First-principles data

1. CoAl31Bi16Sb16 [#5]: r²SCAN+rVV10 heat of formation -0.07 eV atom⁻¹
2. LaSb3S6 [#11]: r2SCAN meta-GGA heat of formation -0.86 eV atom⁻¹